Calculated properties

MnCoRhSb [F-43m]
functional: r2SCAN
calculated bandgap energy: 0.00 eV

BiHgInS4 [Imma]
functional: r2SCAN+rVV10
calculated bandgap energy: 0.58 eV

AgBi(SO4)2 [R-3]
functional: HSE06
calculated bandgap energy: 5.13 eV

K2CdCl4 [Pbam]
functional: HSE06
calculated bandgap energy: 5.06 eV

Rb2HfAs2S6 [P-3]
functional: HSE06
calculated bandgap energy: 2.65 eV

MnPoI6 [P-31m]
functional: HSE06
calculated bandgap energy: 2.38 eV

Nb2TeSe3 [P3m1]
functional: HSE06
calculated bandgap energy: 0.00 eV

HfCoB3 [Cmcm]
functional: r2SCAN
calculated bandgap energy: 0.00 eV